Simulation summary

potassium lithium tin sulfide KLiSnS2 in C2/m, no. 12, P = 1 GPa by DFT (PBEsol) → average volume per atom 24.4 Å³ per atom
tantalum rhodium phosphide TaRhP in P-62m, no. 189 by MACE-MPA-0 (machine-learned potential) → average volume per atom 14.3 Å³ per atom
NiGa2Al6 in P-62m by DFT (r2SCAN) → average volume per atom 15.8 Å³ per atom
copper titanium telluride Cu4TiTe4 in I-42m, no. 121 by PET-OMAD-S (machine-learned potential) → average volume per atom 23.2 Å³ per atom